Computed values

At the DFT-r2SCAN level, Fe6BP (C2) shows a ΔEf of -0.20 eV atom⁻¹.